Calculated properties

[DFT (r2SCAN)] TaGeBi [P4/nmm, #129], on the lattice of TaGeSb: density of states within about 0.2 eV of the Fermi level = 0.286 states/eV per atom
[DFT (r2SCAN)] cubic TiC, -1% uniaxial strain along [110]: density of states within about 0.2 eV of the Fermi level = 0.127 states/eV per atom, energy relative to the unstrained cell = 1.437 meV/atom, uniaxial stress, positive in tension = -4.536 GPa